r2SCAN+rVV10 gives the (1 5 0) Sr2ZnP2 surface [Cmc21, #36] a surface formation energy of 0.9 J m-2.

r2SCAN+rVV10 gives the (1 2 3) Ni8GaAs2 surface [Immm, #71] (non-spin-polarized) a surface formation energy of 1.8 J m-2.

DFT (r2SCAN) gives the (10-12) surface of TiVB4 [P6/mmm] a surface formation energy of 2.6 J m-2.

DFT (r2SCAN) predicts that the (103) surface of HfGeTe3 [Pnma] has a surface formation energy of 0.1 J m-2.

DFT-PBEsol gives the (3 1 2) Ti2Si surface [I4/mcm, #140] a surface formation energy of 2.4 J m-2.

DFT (r2SCAN) predicts that the (1 1 0) HgIn2GeN4 surface [I-42m, #121] has a surface formation energy of 1.4 J m-2.

DFT (r2SCAN) predicts that the (112) surface of Sc6MnRu5 [Immm] has a surface formation energy of 1.8 J m-2.

DFT (r2SCAN) predicts that the (1 0 2) ZnBeSe2 surface [I-42d, #122] has a surface formation energy of 0.5 J m-2.

DFT (r2SCAN) gives the (21-30) UNi2 surface [P63/mmc, #194] a surface formation energy of 2.0 J m-2.

r2SCAN+U gives the (100) surface of NaCaMgFeSi4O12 [C2] a surface formation energy of 1.6 J m-2.

DFT (r2SCAN) predicts that the (1 1 0) V6MnSi surface [Pm-3, #200] has a surface formation energy of 2.9 J m-2.

r2SCAN+rVV10 gives the (01-18) Ba4O3 surface [R-3m, #166] a surface formation energy of 0.4 J m-2.

DFT (r2SCAN) predicts that the (11-21) HfRhSn surface [P-62m, #189] has a surface formation energy of 1.3 J m-2.

r2SCAN+rVV10 gives the (301) surface of TlAgTe [Pnma] (remark: perhaps lowered by a distortion) a surface formation energy of 0.4 J m-2.

DFT (r2SCAN) gives the (0 1 3) Lu2MnCo2 surface [Immm, #71] a surface formation energy of 1.5 J m-2.

DFT (r2SCAN) gives the (0 0 1) Ta3GaC surface [Cmcm, #63] a surface formation energy of 2.6 J m-2.

r2SCAN+rVV10 gives the (1 2 0) Bi3Te surface [Pmm2, #25] a surface formation energy of 0.3 J m-2.

DFT (r2SCAN) predicts that the (1 0 0) Cd2PbAs4 surface [Pnma, #62] has a surface formation energy of 0.3 J m-2.

DFT (r2SCAN) gives the (1 1 -1) Ca2Fe2N3 surface [C2/m, #12] a surface formation energy of 1.0 J m-2.

r2SCAN+rVV10 gives the (0 0 1) CuIn3Sb2Te2 surface [P-4m2, #115] a surface formation energy of 0.4 J m-2.

DFT (r2SCAN) predicts that the (0 4 1) Sr3Pt2Zn3 surface [Cmcm, #63] has a surface formation energy of 0.6 J m-2.

DFT (r2SCAN) predicts that the (1 0 1) YMnAl surface [Imma, #74] has a surface formation energy of 1.5 J m-2.

r2SCAN+rVV10 predicts that the (2 1 1) Ga4GeSb2Te surface [I-42m, #121] has a surface formation energy of 0.8 J m-2.

r2SCAN+rVV10 gives the (1 1 -2) HfTeO5 surface [C2/c, #15] a surface formation energy of 1.1 J m-2.

DFT (r2SCAN) predicts that the (211) surface of LiPt3 [Pm-3m] has a surface formation energy of 1.8 J m-2.

r2SCAN+rVV10 predicts that the (1 0 -1) RbCuZrTe3 surface [P21/m, #11] has a surface formation energy of 0.3 J m-2.

DFT (r2SCAN) predicts that the (331) surface of CaAg2In [Fm-3m] has a surface formation energy of 0.8 J m-2.

DFT (r2SCAN) predicts that the (0 0 1) CaB4 surface [P4/mbm, #127] has a surface formation energy of 2.3 J m-2.

DFT (r2SCAN) gives the (2 0 1) TmYPd surface [Pnma, #62] a surface formation energy of 1.2 J m-2.

DFT (r2SCAN) predicts that the (0 2 1) Ba2Pd3 surface [Cmce, #64] has a surface formation energy of 0.7 J m-2.

DFT-PBEsol gives the (1 1 0) Cu15Ge4 surface [I-43d, #220] a surface formation energy of 1.5 J m-2.

DFT (r2SCAN) gives the (010) surface of Ra4Ti3O10 [Fmm2] a surface formation energy of 0.3 J m-2.